Calculated properties

crystal	symmetry	system	functional	remark	result
Mg2CdTeSe2	P3m1	(01-14) surface	r2SCAN+rVV10	-	surface formation energy 0.48 J m-2
Ga<sub>5</sub>Ti<sub>2</sub>Zr	P4/mbm	-	r2SCAN+rVV10	-	density ρ 6.88 g/cc; decomposition energy (negative if stable) 25 meV/atom; cohesive energy 4.42 eV per atom; DOS(E<sub>F</sub>) 0.44 per eV per atom
BiZr	P6<sub>3</sub>/mmc	-	r2SCAN	-	total magnetic moment per atom 0.00 μB per atom
IrMgO<sub>4</sub>	P2/c	-	HSE06	-	formation energy -1.24 eV per atom
WZr<sub>16</sub>Pb<sub>15</sub>O<sub>48</sub>	P1	-	r2SCAN	-	largest atomic magnetic moment 1.63 μB; saturation magnetic polarisation J<sub>s</sub> 0.04 T
TlMo3S3	P63/m	-	HSE06 with spin-orbit coupling	-	HSE06 band gap reduction due to spin-orbit coupling 0.00 eV
(1-10)-oriented PdBi<sub>14</sub>Br<sub>16</sub> surface	P-1	-	the study of adsorption in HSE06 (starting from r2SCAN+rVV10's structures)	-	energy of adsorption of CO from the Heyd–Scuseria–Ernzerhof (HSE06) functional -0.06 eV
Zr5SnSb3	P63/mcm	-	r2SCAN	-	theoretical E<sub>gap</sub> 0.00 eV
Ta2Nb6W	P-1	-	r2SCAN	-	formation energy -0.01 eV per atom
(110)-oriented TlBrF surface	Pm	-	r2SCAN+rVV10	may be polar	surface formation energy 0.32 J m-2
scandium digermanide	Cmcm	-	r2SCAN	-	volume per atom 18.4 Å³/atom
K<sub>2</sub>MgMo<sub>2</sub>O<sub>8</sub>·2H<sub>2</sub>O	P-1	-	r2SCAN+rVV10	-	total magnetic moment per atom 0.00 μB per atom